DFT results

r2SCAN+rVV10 gives triclinic C₁₈H₈B₂N₄O₄ (P1̄) (at a pressure of 2 GPa) (remark: doubtful) a hole mass (harmonic mean over directions) of 0.912 m_e.